Within r²SCAN+rVV10, amorphous tantalum silicon aluminum oxide (Ta0.71Si0.24Al0.05O2.33) (remark: a learned potential made the glass) is found to have a harmonic vibrational heat capacity per unit mass at 100 K of 0.140 J/(g K), a harmonic vibrational heat capacity per unit mass at 150 K of 0.207 J/(g K), a harmonic vibrational heat capacity per unit mass at 200 K of 0.260 J/(g K), a harmonic vibrational heat capacity per unit mass at 250 K of 0.302 J/(g K), a harmonic vibrational heat capacity per unit mass at room temperature of 0.335 J/(g K) and a harmonic vibrational heat capacity per unit mass at 400 K of 0.380 J/(g K).
amorphous Mo-Al-Y-Zr (23 at.% Al, 20 at.% Y and 17 at.% Zr, balance Mo) was studied in r2SCAN meta-GGA (remark: a learned potential made the glass), where its harmonic vibrational heat capacity per unit mass at 500 K equals 0.313 J/(g K) and its harmonic vibrational heat capacity per unit mass at 600 K equals 0.315 J/(g K).
amorphous Co-P-Fe-Ta (25 at.% P, 16 at.% Fe and 15 at.% Ta, balance Co) was studied in r2SCAN meta-GGA (remark: a learned potential made the glass), where its harmonic vibrational heat capacity per unit mass at 100 K equals 0.181 J/(g K), its harmonic vibrational heat capacity per unit mass at 150 K equals 0.248 J/(g K), its harmonic vibrational heat capacity per unit mass at 200 K equals 0.285 J/(g K), its harmonic vibrational heat capacity per unit mass at 250 K equals 0.307 J/(g K), its harmonic vibrational heat capacity per unit mass at room temperature equals 0.321 J/(g K) and its harmonic vibrational heat capacity per unit mass at 400 K equals 0.336 J/(g K).
amorphous Se-As-Ge (37 at.% As and 24 at.% Ge, balance Se) was studied in r²SCAN+rVV10 (remark: a learned potential made the glass), where its harmonic vibrational heat capacity per unit mass at 100 K equals 0.219 J/(g K), its harmonic vibrational heat capacity per unit mass at 150 K equals 0.267 J/(g K), its harmonic vibrational heat capacity per unit mass at 200 K equals 0.290 J/(g K), its harmonic vibrational heat capacity per unit mass at 250 K equals 0.303 J/(g K), its harmonic vibrational heat capacity per unit mass at room temperature equals 0.310 J/(g K) and its harmonic vibrational heat capacity per unit mass at 400 K equals 0.318 J/(g K).
amorphous Hf62La38 oxide was studied in r²SCAN+rVV10 (remark: a learned potential made the glass), where its harmonic vibrational heat capacity per unit mass at 500 K equals 0.332 J/(g K) and its harmonic vibrational heat capacity per unit mass at 600 K equals 0.341 J/(g K).
amorphous Se-Ge-Si (25 at.% Ge and 11 at.% Si, balance Se) was studied in r²SCAN+rVV10 (remark: a learned potential made the glass), where its harmonic vibrational heat capacity per unit mass at 100 K equals 0.220 J/(g K), its harmonic vibrational heat capacity per unit mass at 150 K equals 0.269 J/(g K), its harmonic vibrational heat capacity per unit mass at 200 K equals 0.296 J/(g K), its harmonic vibrational heat capacity per unit mass at 250 K equals 0.311 J/(g K), its harmonic vibrational heat capacity per unit mass at room temperature equals 0.321 J/(g K) and its harmonic vibrational heat capacity per unit mass at 400 K equals 0.332 J/(g K).
Within r²SCAN+rVV10, amorphous silicon zirconium zinc oxide (Si0.66Zr0.23Zn0.11O1.89) (remark: a learned potential made the glass) is found to have a harmonic vibrational heat capacity per unit mass at 100 K of 0.236 J/(g K), a harmonic vibrational heat capacity per unit mass at 150 K of 0.359 J/(g K), a harmonic vibrational heat capacity per unit mass at 200 K of 0.458 J/(g K), a harmonic vibrational heat capacity per unit mass at 250 K of 0.539 J/(g K), a harmonic vibrational heat capacity per unit mass at room temperature of 0.604 J/(g K) and a harmonic vibrational heat capacity per unit mass at 400 K of 0.701 J/(g K).
amorphous Al42Hf36Y22 oxide was studied in r²SCAN+rVV10 (remark: a learned potential made the glass), where its harmonic vibrational heat capacity per unit mass at 500 K equals 0.479 J/(g K) and its harmonic vibrational heat capacity per unit mass at 600 K equals 0.498 J/(g K).
amorphous Fe-B-Co (11 at.% B and 8 at.% Co, balance Fe) was studied in r2SCAN meta-GGA (remark: a learned potential made the glass), where its harmonic vibrational heat capacity per unit mass at 500 K equals 0.468 J/(g K) and its harmonic vibrational heat capacity per unit mass at 600 K equals 0.475 J/(g K).
amorphous silicon lithium aluminum strontium oxide (Si0.5Li0.23Al0.15Sr0.12O1.46) was studied in r²SCAN+rVV10 (remark: a learned potential made the glass), where its harmonic vibrational heat capacity per unit mass at 500 K equals 0.937 J/(g K) and its harmonic vibrational heat capacity per unit mass at 600 K equals 0.988 J/(g K).
amorphous Se-As (43 at.% As, balance Se) was studied in r²SCAN+rVV10 (remark: a learned potential made the glass), where its harmonic vibrational heat capacity per unit mass at 100 K equals 0.225 J/(g K), its harmonic vibrational heat capacity per unit mass at 150 K equals 0.269 J/(g K), its harmonic vibrational heat capacity per unit mass at 200 K equals 0.289 J/(g K), its harmonic vibrational heat capacity per unit mass at 250 K equals 0.301 J/(g K), its harmonic vibrational heat capacity per unit mass at room temperature equals 0.307 J/(g K) and its harmonic vibrational heat capacity per unit mass at 400 K equals 0.314 J/(g K).
Within r2SCAN meta-GGA, amorphous Cu67W33 (remark: a learned potential made the glass; the alloy has partly unmixed; some cells are partly ordered) is found to have a harmonic vibrational heat capacity per unit mass at 100 K of 0.160 J/(g K), a harmonic vibrational heat capacity per unit mass at 150 K of 0.198 J/(g K), a harmonic vibrational heat capacity per unit mass at 200 K of 0.215 J/(g K), a harmonic vibrational heat capacity per unit mass at 250 K of 0.224 J/(g K), a harmonic vibrational heat capacity per unit mass at room temperature of 0.229 J/(g K) and a harmonic vibrational heat capacity per unit mass at 400 K of 0.234 J/(g K).
Within r²SCAN+rVV10, amorphous aluminum strontium oxide (Al0.6Sr0.4O1.3) (remark: a learned potential made the glass) is found to have a harmonic vibrational heat capacity per unit mass at 500 K of 0.690 J/(g K) and a harmonic vibrational heat capacity per unit mass at 600 K of 0.719 J/(g K).
amorphous SiC4.882 (2.318 g/cc) was studied in r²SCAN+rVV10 (remark: a learned potential made the glass), where its harmonic vibrational heat capacity per unit mass at 100 K equals 0.176 J/(g K), its harmonic vibrational heat capacity per unit mass at 150 K equals 0.339 J/(g K), its harmonic vibrational heat capacity per unit mass at 200 K equals 0.500 J/(g K), its harmonic vibrational heat capacity per unit mass at 250 K equals 0.648 J/(g K), its harmonic vibrational heat capacity per unit mass at room temperature equals 0.780 J/(g K) and its harmonic vibrational heat capacity per unit mass at 400 K equals 0.997 J/(g K).
Within r²SCAN+rVV10, amorphous titanium tantalum niobium silicon oxide (Ti0.53Ta0.3Nb0.11Si0.06O2.205) (remark: a learned potential made the glass) is found to have a harmonic vibrational heat capacity per unit mass at 100 K of 0.174 J/(g K), a harmonic vibrational heat capacity per unit mass at 150 K of 0.271 J/(g K), a harmonic vibrational heat capacity per unit mass at 200 K of 0.349 J/(g K), a harmonic vibrational heat capacity per unit mass at 250 K of 0.409 J/(g K), a harmonic vibrational heat capacity per unit mass at room temperature of 0.453 J/(g K) and a harmonic vibrational heat capacity per unit mass at 400 K of 0.513 J/(g K).
Within r²SCAN+rVV10, amorphous C:H (39 at.% H, 1.629 g/cc) (remark: a learned potential made the glass) is found to have a harmonic vibrational heat capacity per unit mass at 100 K of 0.273 J/(g K), a harmonic vibrational heat capacity per unit mass at 150 K of 0.455 J/(g K), a harmonic vibrational heat capacity per unit mass at 200 K of 0.640 J/(g K), a harmonic vibrational heat capacity per unit mass at 250 K of 0.830 J/(g K), a harmonic vibrational heat capacity per unit mass at room temperature of 1.02 J/(g K) and a harmonic vibrational heat capacity per unit mass at 400 K of 1.37 J/(g K).